{"compound": "Co2Al5", "space_group": "R-3m", "system": "spins ferromagnetic", "method": "LDA", "electronic density of states near the Fermi level (within about 0.4 eV) [states/eV per atom]": 0.662, "degree of spin polarisation around EF [%]": -12.62, "largest single-site spin moment (m_max) [μB]": 0.440}
{"compound": "Zr3Hf5Si8", "space_group": "Pm", "method": "mBEEF", "electronic density of states near the Fermi level (within about 0.4 eV) [states/eV per atom]": 0.269}
{"compound": "Pt₃MoS₈", "space_group": "C2/m, no. 12", "method": "rev-vdW-DF2", "electronic density of states near the Fermi level (within about 0.4 eV) [states/eV per atom]": 0.339}
{"compound": "Cu₁₁Rh", "space_group": "C2/m, no. 12", "method": "PBEsol", "electronic density of states near the Fermi level (within about 0.4 eV) [states/eV per atom]": 0.396, "G_Hill [GPa]": 58.42, "Young's modulus (Voigt–Reuss–Hill average) [GPa]": 157.9, "Poisson's ratio from the Hill-averaged bulk and shear moduli": 0.351, "longitudinal sound speed in the polycrystalline material [km/s]": 5.152, "transverse sound velocity vt of the polycrystalline aggregate [km/s]": 2.466}
{"compound": "Zn₄Ag₄ScYSr₂", "space_group": "C2/m, no. 12", "method": "vdW-DF3-opt1", "electronic density of states near the Fermi level (within about 0.4 eV) [states/eV per atom]": 0.747}
{"compound": "CoPdB2", "space_group": "P21/c", "system": "-1% uniaxial strain along [010]", "method": "BEEF-vdW", "electronic density of states near the Fermi level (within about 0.4 eV) [states/eV per atom]": 0.456}
{"compound": "Zr₆CN₄O", "space_group": "C2, no. 5", "method": "r2SCAN", "electronic density of states near the Fermi level (within about 0.4 eV) [states/eV per atom]": 0.292}
{"compound": "SnSi₂", "space_group": "Pmna, no. 53", "system": "+1% strain applied along the [010] axis", "method": "OFR2", "electronic density of states near the Fermi level (within about 0.4 eV) [states/eV per atom]": 0.126}
{"compound": "ordered Si₁.₅Sn₀.₅C", "space_group": "P3m1, no. 156", "method": "rVV10", "electronic density of states near the Fermi level (within about 0.4 eV) [states/eV per atom]": 0.120}
{"compound": "ordered TaTiS₃Te₀.₅Se₀.₅", "space_group": "Cm, no. 8", "method": "HSE06", "electronic density of states near the Fermi level (within about 0.4 eV) [states/eV per atom]": 0.348}
{"compound": "RuOs₃Ta₁₂", "space_group": "I4/mmm, no. 139", "method": "BEEF-vdW", "electronic density of states near the Fermi level (within about 0.4 eV) [states/eV per atom]": 0.514}
{"compound": "Ru₄OsCrNb₆", "space_group": "Immm, no. 71", "method": "r2SCAN", "electronic density of states near the Fermi level (within about 0.4 eV) [states/eV per atom]": 0.897}